First-principles data

Q: What does RPBE give for GB diffusion of H in the Σ5 (210)[001] symmetric tilt GB of fcc Cu (remark: the same calculation in r2SCAN missed its lab check)?
A: The ΔE$_{seg}$ (reference: most stable solute site in bulk Cu, negative = segregation favored) is -0.22 eV.

Task: estimate the DFT-r2SCAN result for Bi migration along the N-terminated Cu(111)/TiN(111) coincidence interface (matched at 4:3 surface cells, rotated by 30°, TiN strained by -2.4% and -2.4%) (remark: this method missed its lab check; an idealized interface).
Answer: ΔE$_{seg}$ (reference: most stable solute site in bulk Cu, negative = segregation favored) -0.21 eV

Q: What does rev-vdW-DF2 give for Co diffusion along the coherent interface of Cu(111) with two sheets of h-BN (matched at 1:1 surface cells, rotated by 0°, BN strained by 0.7% and 0.7%) (remark: the same calculation in r2SCAN missed its lab check; an idealized interface)?
A: The ΔE$_{seg}$ (reference: most stable solute site in bulk Cu, negative = segregation favored) is 0.04 eV.

Task: estimate the DFT-PBEsol result for Mn diffusion along the coincidence interface of Cu(111) with Mo(110) (matched at 10:8 surface cells, rotated by 5.3°, Mo strained by 0.3% and -1.7%) (remark: the same calculation in r2SCAN missed its lab check; an idealized interface).
Answer: ΔE$_{seg}$ (reference: most stable solute site in bulk Cu, negative = segregation favored) -0.24 eV

Q: What does DFT-r2SCAN give for Ge diffusion along the coincidence interface of Cu(111) with Si-terminated 3C-SiC(111) (matched at 13:9 surface cells, rotated by 13.9°, SiC strained by -1.4% and -1.4%) (remark: this method missed its lab check; an idealized interface)?
A: The ΔE$_{seg}$ (reference: most stable solute site in bulk Cu, negative = segregation favored) is -0.45 eV.

Q: What does RPBE give for Al diffusion along the coincidence interface of Cu(111) with Ta-terminated trigonal Ta2N(0001) (matched at 13:9 surface cells, rotated by 13.9°, Ta2N strained by -1.2% and -1.2%) (remark: the same calculation in r2SCAN missed its lab check; an idealized interface)?
A: The ΔE$_{seg}$ (reference: most stable solute site in bulk Cu, negative = segregation favored) is -0.25 eV.

Task: estimate the RPBE result for Cl diffusion along the coincidence interface of Cu(111) with bcc Ta(110) (matched at 14:10 surface cells, rotated by 10.2°, Ta strained by 3.1% and -2.7%) (remark: the same calculation in r2SCAN missed its lab check; an idealized interface).
Answer: ΔE$_{seg}$ (reference: most stable solute site in bulk Cu, negative = segregation favored) -1.20 eV

Task: estimate the DFT-r2SCAN result for Cl diffusion along the coincidence interface of Cu(111) with Ta-terminated rock-salt TaN(111) (matched at 13:9 surface cells, rotated by 13.9°, TaN strained by -2.3% and -2.3%) (remark: this method missed its lab check; an idealized interface).
Answer: ΔE$_{seg}$ (reference: most stable solute site in bulk Cu, negative = segregation favored) -1.03 eV